r²SCAN predicts that tetragonal ErCu2Ge2 (No. 139) has a NN Cu–Ge separation of 2.41 Å and a NN Er–Ge separation of 3.07 Å.

r²SCAN gives CaTi2O5 (C2) a NN Ti–O separation of 1.79 Å and a NN Ca–O separation of 2.35 Å.

r²SCAN gives Y4NSe2S (P2/m) a NN Y–N separation of 2.46 Å, a NN Y–S separation of 2.70 Å and a NN Y–Se separation of 2.83 Å.

r2SCAN+rVV10 gives Sr4AuBi2 (R-3m) a NN Sr–Au separation of 3.34 Å and a NN Sr–Bi separation of 3.36 Å.

r²SCAN predicts that rhombohedral Fe6CoNi (No. 166) has a NN Fe–Co separation of 2.45 Å, a smallest iron–iron separation d_min of 2.45 Å and a NN Fe–Ni separation of 2.47 Å.

r²SCAN gives tetragonal ScMg8 (No. 139) a smallest magnesium–magnesium separation d_min of 3.11 Å and a NN Sc–Mg separation of 3.14 Å.

r²SCAN gives hexagonal LuTa7O19 (No. 188) a NN Ta–O separation of 1.91 Å and a NN Lu–O separation of 2.36 Å.

r2SCAN+rVV10 gives monoclinic KCd5Cl11 (No. 12) a NN Cd–Cl separation of 2.47 Å and a NN K–Cl separation of 3.24 Å.

r2SCAN+rVV10 predicts that LaAgSn2Te4 (P2/m) has a NN Ag–Te separation of 3.11 Å, a NN Sn–Te separation of 3.14 Å and a NN La–Te separation of 3.19 Å.

r2SCAN+U gives cubic Eu2CrSnO6 (No. 225) a NN Cr–O separation of 1.94 Å, a NN Sn–O separation of 2.01 Å and a NN Eu–O separation of 2.79 Å.

r2SCAN+U+rVV10 predicts that CoPdCl4 (C2/c) has a NN Pd–Cl separation of 2.30 Å and a NN Co–Cl separation of 2.36 Å.

r²SCAN gives tetragonal Ti2FeB2 (No. 127) a smallest boron–boron separation d_min of 1.79 Å, a NN Fe–B separation of 2.30 Å and a NN Ti–B separation of 2.31 Å.

r2SCAN+U gives Cs3CrF7 (Pbam) a NN Cr–F separation of 1.83 Å and a NN Cs–F separation of 2.99 Å.

r²SCAN gives monoclinic Sc20Si12C (No. 10) a NN Sc–C separation of 2.28 Å and a NN Sc–Si separation of 2.72 Å.

r²SCAN predicts that tetragonal Y2Pd5Zn2In (No. 127) has a NN Pd–Zn separation of 2.50 Å, a NN Y–Zn separation of 2.79 Å and a NN Pd–In separation of 2.84 Å.

r²SCAN gives IrPd7Pt4 (P-3m1) a NN Ir–Pd separation of 2.71 Å, a smallest palladium–palladium separation d_min of 2.76 Å and a smallest platinum–platinum separation d_min of 2.76 Å.

r²SCAN predicts that tetragonal LaFe2Al2B (No. 123) has a NN Fe–B separation of 2.03 Å, a NN Fe–Al separation of 2.49 Å and a NN La–B separation of 2.89 Å.

r²SCAN gives orthorhombic Zr5Mn4Ga (No. 47) a NN Zr–Mn separation of 2.92 Å and a NN Zr–Ga separation of 2.94 Å.

r²SCAN gives orthorhombic CsRbSbF5 (No. 63) a NN Sb–F separation of 1.96 Å, a NN Cs–F separation of 2.92 Å and a NN Rb–F separation of 2.98 Å.

r2SCAN+U gives monoclinic Ca2Cu(AsO4)2·2H2O (No. 14) a NN H–O separation of 0.98 Å, a NN As–O separation of 1.67 Å, a NN Cu–O separation of 1.94 Å and a NN Ca–O separation of 2.38 Å.

r²SCAN predicts that tetragonal Cu7Ag (No. 123) has a smallest copper–copper separation d_min of 2.50 Å and a smallest silver–silver separation d_min of 2.64 Å.

r²SCAN gives Pd8Au2S (P-1) a NN Pd–S separation of 2.22 Å, a NN Pd–Au separation of 2.76 Å and a smallest palladium–palladium separation d_min of 2.77 Å.

r2SCAN+rVV10 gives tetragonal C20H20S4Sn (No. 82) a NN C–H separation of 1.08 Å, a smallest carbon–carbon separation d_min of 1.37 Å, a NN C–S separation of 1.71 Å and a NN Sn–C separation of 2.13 Å.

r²SCAN predicts that orthorhombic HfTiZnN (No. 63) has a NN Ti–N separation of 2.09 Å, a NN Hf–N separation of 2.20 Å and a smallest zinc–zinc separation d_min of 2.48 Å.